Formula & Case & Method & Remark & Result \\
\hline
Si$_{32}$P$_4$O$_{74}$ model of phosphosilicate glass with one phosphorus atom per eight silicon atoms & one H2O molecule, at one cell's bottleneck, in a ring of 9 Si, 2 P and 11 O atoms, centred 1.54 Å from the nearest atom of the undisturbed glass, closest contact H to O 1.61 Å & transition-state theory on r²SCAN+rVV10 & not checked against measurements; the glass is a bond-switching model; may hold only below about 10^4 Pa; uncertain by an order of magnitude or more; a real film may be far more permeable & common logarithm of that cell's permeation coefficient in mol/(m s Pa) for a dilute gas at 25 °C -20.2 \\
hydrogenated amorphous silicon-carbon alloy (a-SiC:H) with 42 at.% H (model composition Si$_{40}$C$_{44}$H$_{60}$) & one Kr atom, at one cell's bottleneck, centred 1.53 Å from the nearest atom of the undisturbed glass, closest contact Kr to H 2.46 Å & transition-state theory on r²SCAN+rVV10 & not checked against measurements; the glass is a bond-switching model; uncertain by an order of magnitude or more; a real film may be far more permeable & common logarithm of that cell's permeation coefficient in mol/(m s Pa) for a dilute gas at 25 °C -42.6; common logarithm of that cell's permeation coefficient in mol/(m s Pa) for a dilute gas at 200 °C -32.1; common logarithm of that cell's permeation coefficient in mol/(m s Pa) for a dilute gas at 400 °C -26.8 \\
hydrogenated amorphous silicon carbonitride (SiCN:H) with 21% H (modelled as Si46N32C26H28) & one Ar atom & transition-state theory on rev-vdW-DF2 on r²SCAN+rVV10 geometries & not checked against measurements; the glass is a bond-switching model; uncertain by an order of magnitude or more; a real film may be far more permeable & log10 P (P in mol m⁻¹ s⁻¹ Pa⁻¹, dilute gas, 25 °C, median of 5 cells) -61.9; log10 P (P in mol m⁻¹ s⁻¹ Pa⁻¹, dilute gas, 200 °C, median of 5 cells) -44.3; log10 P (P in mol m⁻¹ s⁻¹ Pa⁻¹, dilute gas, 400 °C, median of 5 cells) -35.4 \\
porous OSG low-k dielectric (SiCOH) with Si:CH3 = 3:2 (represented by Si$_{27}$C$_{18}$O$_{45}$H$_{54}$) & one Kr atom & transition-state theory on PBE0-D3(BJ) on r²SCAN+rVV10 geometries & not checked against measurements; the glass is a bond-switching model; uncertain by an order of magnitude or more; a real film may be far more permeable; in some cells what the saddle joins is unconfirmed, or a lower path may be missing, or the top is approximate, as no saddle converged & log10 P (P in mol m⁻¹ s⁻¹ Pa⁻¹, dilute gas, 25 °C, median of 5 cells) -11.4; log10 P (P in mol m⁻¹ s⁻¹ Pa⁻¹, dilute gas, 200 °C, median of 5 cells) -12.1; log10 P (P in mol m⁻¹ s⁻¹ Pa⁻¹, dilute gas, 400 °C, median of 5 cells) -12.4 \\
organosilicate glass (SiCOH) with CH2 as a quarter of its bridges (modelled as Si32C16O48H32) & one Ne atom & transition-state theory on r²SCAN+rVV10 & not checked against measurements; the glass is a bond-switching model; uncertain by an order of magnitude or more; a real film may be far more permeable & log10 P (P in mol m⁻¹ s⁻¹ Pa⁻¹, dilute gas, 25 °C, median of 5 cells) -16.4; log10 P (P in mol m⁻¹ s⁻¹ Pa⁻¹, dilute gas, 200 °C, median of 5 cells) -15.2; log10 P (P in mol m⁻¹ s⁻¹ Pa⁻¹, dilute gas, 400 °C, median of 5 cells) -14.6 \\
amorphous C$_{96}$H$_{54}$ (a-C:H, [H] = 36 at.%) & one CO2 molecule, at one cell's bottleneck, centred 1.74 Å from the nearest atom of the undisturbed glass, closest contact C to H 1.78 Å & transition-state theory on r²SCAN+rVV10 & not checked against measurements; the glass is a bond-switching model; for the intact gas, which may also react with the glass; uncertain by an order of magnitude or more; a real film may be far more permeable & common logarithm of that cell's permeation coefficient in mol/(m s Pa) for a dilute gas at 200 °C -39.4; common logarithm of that cell's permeation coefficient in mol/(m s Pa) for a dilute gas at 400 °C -32.5 \\
threefold-coordinated (sp²) amorphous BN & one NH3 molecule, at one cell's bottleneck, in a ring of 7 B and 7 N atoms, centred 1.29 Å from the nearest atom of the undisturbed glass, closest contact N to B 1.45 Å & transition-state theory on r²SCAN+rVV10 & not checked against measurements; the glass is a bond-switching model; bonds of the glass change; for the intact gas, which may also react with the glass; a lower path may be missing; uncertain by an order of magnitude or more; a real film may be far more permeable & common logarithm of that cell's permeation coefficient in mol/(m s Pa) for a dilute gas at 200 °C -49.5; common logarithm of that cell's permeation coefficient in mol/(m s Pa) for a dilute gas at 400 °C -39.6 \\
hydrogenated amorphous silicon, with 10% H (modelled as H12Si108) & one H2O molecule, at one cell's bottleneck, in a ring of 16 Si atoms, centred 1.42 Å from the nearest atom of the undisturbed glass, closest contact H to H 1.39 Å & transition-state theory on r²SCAN+rVV10 & not checked against measurements; a learned potential made the glass; may hold only below about 10^4 Pa; for the intact gas, which may also react with the glass; one of the path's saddles is unconfirmed, so the barrier may be too low; uncertain by an order of magnitude or more; a real film may be far more permeable & common logarithm of that cell's permeation coefficient in mol/(m s Pa) for a dilute gas at 25 °C -33.0 \\
a-SiBCN containing 8 at.% H (Si$_{28}$B$_{24}$N$_{54}$C$_8$H$_{10}$ cell) & one CH4 molecule, at one cell's bottleneck, in a ring of 8 Si, 3 B and 11 N atoms, centred 1.61 Å from the nearest atom of the undisturbed glass, closest contact H to H 1.89 Å & transition-state theory on r²SCAN+rVV10 & not checked against measurements; the glass is a bond-switching model; may hold only below about 10^5 Pa; for the intact gas, which may also react with the glass; uncertain by an order of magnitude or more; a real film may be far more permeable & common logarithm of that cell's permeation coefficient in mol/(m s Pa) for a dilute gas at 25 °C -50.8 \\
densified vitreous SiO$_2$ & one HCl molecule & transition-state theory on r²SCAN+rVV10 & not checked against measurements; the glass is a bond-switching model; for the intact gas, which may also react with the glass; uncertain by an order of magnitude or more; a real film may be far more permeable; in some cells the top is approximate, as no saddle converged & log10 P (P in mol m⁻¹ s⁻¹ Pa⁻¹, dilute gas, 25 °C, median of 5 cells) -54.6; log10 P (P in mol m⁻¹ s⁻¹ Pa⁻¹, dilute gas, 200 °C, median of 5 cells) -40.4; log10 P (P in mol m⁻¹ s⁻¹ Pa⁻¹, dilute gas, 400 °C, median of 5 cells) -33.1; log10 P (P in mol m⁻¹ s⁻¹ Pa⁻¹, dilute gas, 900 °C, median of 5 cells) -25.7 \\
amorphous SiOₓ with x = 1.75 (modelled as Si40O70) & one H2 molecule & transition-state theory on r²SCAN+rVV10 & not checked against measurements; the glass is a bond-switching model; uncertain by an order of magnitude or more; a real film may be far more permeable & log10 P (P in mol m⁻¹ s⁻¹ Pa⁻¹, dilute gas, 25 °C, median of 5 cells) -20.9; log10 P (P in mol m⁻¹ s⁻¹ Pa⁻¹, dilute gas, 200 °C, median of 5 cells) -18.0; log10 P (P in mol m⁻¹ s⁻¹ Pa⁻¹, dilute gas, 400 °C, median of 5 cells) -16.4; log10 P (P in mol m⁻¹ s⁻¹ Pa⁻¹, dilute gas, 900 °C, median of 5 cells) -14.7 \\
amorphous SiOCN with 11% H (modelled as Si40O40N18C10H14) & one CO molecule & transition-state theory on r²SCAN+rVV10 & not checked against measurements; the glass is a bond-switching model; for the intact gas, which may also react with the glass; uncertain by an order of magnitude or more; a real film may be far more permeable; in some cells the barrier is only a lower bound for its path & log10 P (P in mol m⁻¹ s⁻¹ Pa⁻¹, dilute gas, 25 °C, median of 5 cells) -27.3; log10 P (P in mol m⁻¹ s⁻¹ Pa⁻¹, dilute gas, 200 °C, median of 5 cells) -22.8; log10 P (P in mol m⁻¹ s⁻¹ Pa⁻¹, dilute gas, 400 °C, median of 5 cells) -20.4 \\